Computed values

formula  system  functional  isotropic ⁷Li hyperfine coupling a [MHz]  axial ⁷Li hyperfine coupling b (A∥ = a + 2b) [MHz]  quadrupole coupling eQVzz/h of ⁷Li [MHz]  net spin on the atom (in its Voronoi cell) [electrons]
ZnO (zinc oxide)  Li-on-Zn substitution next to a Cu-on-Zn substitution, charge -1, spin 1/2, about Cs symmetry, nucleus: Li with 4 O at 1.96 to 2.03 Å, part of the defect, 3.12 Å from the atom with the most spin  PBEsol on HSE06 geometries  0.56  1.05  -0.04  0.003